First-principles data

Q: What does r²SCAN+rVV10 give for NdPt2O4 [I41/a] (remark: 4f moments left out)?
A: The net magnetic moment μ is 0.00 μB per atom.

Task: estimate the hybrid DFT (HSE06) result for Sr$_2$PbMoO$_6$ [#12].
Answer: calculated E$_{gap}$ 2.00 eV